low-density amorphous structure of InGaZnO4 at 5.53 grams per cubic centimetre, O atom (bonded to 2 In and 1 Ga; 3.04 Å from the defect) at interstitial H (charge -1; as H on metal; nearest metals Zn at 1.6 Å, Zn at 1.7 Å, In at 3.2 Å, In at 3.4 Å and Zn at 3.4 Å)
functional: r2SCAN
remark: such values missed their lab check; a learned potential made the glass; usually not the lowest form at this charge
quadrupole coupling C_Q of ¹⁷O: 5.25 MHz
field-gradient asymmetry η: 0.59